{"formula": "the reaction Ru(Me-amd)2* → Ru(Me-amd)* + Me-amd* on Ru(0001)", "case": "Me-amd: N,N'-dimethylacetamidinate", "xc": "harmonic transition-state theory on optB88-vdW//rev-vdW-DF2", "remark": "the same calculation in rev-vdW-DF2 missed its lab check on barriers", "log10 of the forward rate coefficient in s⁻¹ at 200 °C": 10.0, "log10 of the forward rate coefficient in s⁻¹ at 300 °C": 11.3, "log10 of the forward rate coefficient in s⁻¹ at 400 °C": 12.2, "log10 k_b (s⁻¹ per site, unit coverages) at 300 °C": 9.5}
{"formula": "N2H4* + Br* → NH2NH* + HBr* on Mo(110) predosed to 3.6 Br per nm²", "case": "1.12 nm² cell", "xc": "harmonic transition-state theory on r2SCAN+rVV10//rev-vdW-DF2", "remark": "the same calculation in rev-vdW-DF2 missed its lab check on clean surfaces' barriers", "log₁₀(k_1/s⁻¹), forward step, per site with θ = 1 for each adsorbed reactant, T = 200 °C": -8.2, "log₁₀(k_1/s⁻¹), forward step, per site with θ = 1 for each adsorbed reactant, T = 300 °C": -4.3, "log₁₀(k_1/s⁻¹), forward step, per site with θ = 1 for each adsorbed reactant, T = 400 °C": -1.6, "log10 k_b (s⁻¹ per site, unit coverages) at 300 °C": 6.8}
{"formula": "H2(ads) → 2 H(ads) on Ir(111) with 15.5 preadsorbed Zn atoms per nm²", "case": "1.03 nm² cell", "xc": "harmonic transition-state theory on r2SCAN+rVV10//rev-vdW-DF2", "remark": "the same calculation in rev-vdW-DF2 missed its lab check on clean surfaces' barriers; only an estimate, as no saddle converged", "log10 of the forward rate coefficient in s⁻¹ at 200 °C": -3.0, "log10 of the forward rate coefficient in s⁻¹ at 300 °C": -0.8, "log10 of the forward rate coefficient in s⁻¹ at 400 °C": 0.8, "log10 k_b (s⁻¹ per site, unit coverages) at 300 °C": 6.7, "log10 of the reactive sticking coefficient at 300 °C": -12.1}
{"formula": "the reaction Mo(NH3)(CO)5* → Mo(NH3)(CO)4* + CO* on Mo/N-terminated β-Mo2N(001)", "xc": "harmonic transition-state theory on RPBE//rev-vdW-DF2", "remark": "an earlier saddle may be higher; the saddle is mainly another motion than the bond's breaking", "log10 of the forward rate coefficient in s⁻¹ at 200 °C": 9.2, "log10 of the forward rate coefficient in s⁻¹ at 300 °C": 9.9, "log10 of the forward rate coefficient in s⁻¹ at 400 °C": 10.3, "log10 k_b (s⁻¹ per site, unit coverages) at 300 °C": 1.3}
{"formula": "elementary step Mo(PF3)4* → Mo(PF3)3* + PF3* over the Si termination of hexagonal MoSi2(10-11)", "xc": "harmonic transition-state theory on r2SCAN+rVV10//rev-vdW-DF2", "remark": "the same calculation in rev-vdW-DF2 missed its lab check on barriers", "log10 of the forward rate coefficient in s⁻¹ at 200 °C": 5.7, "log10 of the forward rate coefficient in s⁻¹ at 300 °C": 6.9, "log10 of the forward rate coefficient in s⁻¹ at 400 °C": 7.8, "log10 k_b (s⁻¹ per site, unit coverages) at 300 °C": -6.5}
{"formula": "dissociation of adsorbed Al(N(CH3)2)(Me-amd) into Al(N(CH3)2)* and Me-amd* on Al/Sc-terminated Al3Sc(111)", "case": "Me-amd: N,N'-dimethylacetamidinate", "xc": "harmonic transition-state theory on rev-vdW-DF2", "remark": "this method missed its lab check on barriers; DFT didn't follow the whole path", "log10 of the forward rate coefficient in s⁻¹ at 200 °C": 1.3, "log10 of the forward rate coefficient in s⁻¹ at 300 °C": 3.0, "log10 of the forward rate coefficient in s⁻¹ at 400 °C": 4.2, "log10 k_b (s⁻¹ per site, unit coverages) at 300 °C": 7.5}
{"formula": "*BHCl2 → *BCl2 + *H over Cu(111)", "xc": "harmonic transition-state theory on optB88-vdW//rev-vdW-DF2", "remark": "the same calculation in rev-vdW-DF2 missed its lab check on barriers", "log10 of the forward rate coefficient in s⁻¹ at 200 °C": 8.2, "log10 of the forward rate coefficient in s⁻¹ at 300 °C": 9.2, "log10 of the forward rate coefficient in s⁻¹ at 400 °C": 9.9, "log10 k_b (s⁻¹ per site, unit coverages) at 300 °C": 10.5, "log10 of the reactive sticking coefficient at 300 °C": -2.1}
{"formula": "reaction tmm* → CH2C(CH)CH2* + H* on Al-terminated RuAl(100)", "case": "tmm: trimethylenemethane", "xc": "harmonic transition-state theory on RPBE//rev-vdW-DF2", "log10 of the forward rate coefficient in s⁻¹ at 200 °C": -3.4, "log10 of the forward rate coefficient in s⁻¹ at 300 °C": -0.6, "log10 of the forward rate coefficient in s⁻¹ at 400 °C": 1.4, "log10 k_b (s⁻¹ per site, unit coverages) at 300 °C": 4.9}
{"formula": "elementary step SiBr3I* + * → SiBr2I* + Br* on NbSi2(10-12) with Si termination", "xc": "harmonic transition-state theory on RPBE//rev-vdW-DF2", "remark": "only an estimate, as no saddle converged; the reactant is unbound in this method, so this means little", "log10 of the forward rate coefficient in s⁻¹ at 200 °C": 7.3, "log10 of the forward rate coefficient in s⁻¹ at 300 °C": 8.2, "log10 of the forward rate coefficient in s⁻¹ at 400 °C": 8.8}
{"formula": "TiCl2* + H* reaction yielding TiCl* + HCl* on the Si-terminated (021) face of TiSi2 in the C49 structure (axis convention a < c < b)", "xc": "harmonic transition-state theory on optB88-vdW//rev-vdW-DF2", "remark": "the same calculation in rev-vdW-DF2 missed its lab check on barriers; only an estimate, as no saddle converged", "log₁₀(k_1/s⁻¹), forward step, per site with θ = 1 for each adsorbed reactant, T = 200 °C": -1.1, "log₁₀(k_1/s⁻¹), forward step, per site with θ = 1 for each adsorbed reactant, T = 300 °C": 1.7, "log₁₀(k_1/s⁻¹), forward step, per site with θ = 1 for each adsorbed reactant, T = 400 °C": 3.6, "log10 k_b (s⁻¹ per site, unit coverages) at 300 °C": 11.9}
{"formula": "elementary step SiH3I* + * → SiH2I* + H* on CoSi2(111) with Si termination", "xc": "harmonic transition-state theory on rev-vdW-DF2", "remark": "this method missed its lab check on barriers; the saddle is mainly another motion than the bond's breaking", "log10 of the forward rate coefficient in s⁻¹ at 200 °C": 9.2, "log10 of the forward rate coefficient in s⁻¹ at 300 °C": 9.7, "log10 of the forward rate coefficient in s⁻¹ at 400 °C": 10.1, "log10 k_b (s⁻¹ per site, unit coverages) at 300 °C": 0.9, "log10 of the reactive sticking coefficient at 300 °C": -2.7}
{"formula": "the reaction iPr-amd* + O* → CH3CH(CH2)NC(CH3)NCH(CH3)CH3* + OH* on Co(0001)", "case": "iPr-amd: N,N'-diisopropylacetamidinate", "xc": "harmonic transition-state theory on rev-vdW-DF2", "remark": "this method missed its lab check on barriers", "log₁₀(k_1/s⁻¹), forward step, per site with θ = 1 for each adsorbed reactant, T = 200 °C": -1.5, "log₁₀(k_1/s⁻¹), forward step, per site with θ = 1 for each adsorbed reactant, T = 300 °C": 0.8, "log₁₀(k_1/s⁻¹), forward step, per site with θ = 1 for each adsorbed reactant, T = 400 °C": 2.5, "log10 k_b (s⁻¹ per site, unit coverages) at 300 °C": 2.1}
{"formula": "elementary step RuO3(OH)(ads) + H(ads) → RuO3(ads) + H2O(ads) on CsCl-type RuSi(110) with Ru/Si termination", "xc": "harmonic transition-state theory on RPBE//rev-vdW-DF2", "remark": "the saddle is only one stage's, and another may be higher; DFT didn't follow the whole path; a reactant or product has no intact minimum", "log₁₀(k_1/s⁻¹), forward step, per site with θ = 1 for each adsorbed reactant, T = 200 °C": -6.0, "log₁₀(k_1/s⁻¹), forward step, per site with θ = 1 for each adsorbed reactant, T = 300 °C": -2.6, "log₁₀(k_1/s⁻¹), forward step, per site with θ = 1 for each adsorbed reactant, T = 400 °C": -0.2}
{"formula": "the reaction CH3CHCH2* → CH3CHCH* + H* on Si-terminated PtSi(011) (axes b < a < c)", "xc": "harmonic transition-state theory on optB88-vdW//rev-vdW-DF2", "remark": "the same calculation in rev-vdW-DF2 missed its lab check on barriers", "log10 of the forward rate coefficient in s⁻¹ at 200 °C": -3.6, "log10 of the forward rate coefficient in s⁻¹ at 300 °C": -0.7, "log10 of the forward rate coefficient in s⁻¹ at 400 °C": 1.4, "log10 k_b (s⁻¹ per site, unit coverages) at 300 °C": -1.1, "log10 of the reactive sticking coefficient at 300 °C": -4.2}
{"formula": "the reaction SiClI2* → SiI2* + Cl* on Ni-terminated δ-Ni2Si(100) (axes b < a < c)", "xc": "harmonic transition-state theory on rev-vdW-DF2", "remark": "this method missed its lab check on barriers; a bond is so stretched that an adsorbate may be little more than its pieces; the barrier may be far too high, as the path may not begin at the reactant's lowest pose", "log10 of the forward rate coefficient in s⁻¹ at 200 °C": 6.2, "log10 of the forward rate coefficient in s⁻¹ at 300 °C": 7.3, "log10 of the forward rate coefficient in s⁻¹ at 400 °C": 8.1, "log10 k_b (s⁻¹ per site, unit coverages) at 300 °C": 5.6}
{"formula": "the reaction CH3NCHCH* → CH3NCHC* + H* on Co/Si-terminated CoSi(100)", "xc": "harmonic transition-state theory on RPBE//rev-vdW-DF2", "remark": "the barrier may be too low, as DFT didn't follow the whole path", "log10 of the forward rate coefficient in s⁻¹ at 200 °C": 6.2, "log10 of the forward rate coefficient in s⁻¹ at 300 °C": 7.4, "log10 of the forward rate coefficient in s⁻¹ at 400 °C": 8.3, "log10 k_b (s⁻¹ per site, unit coverages) at 300 °C": 7.7}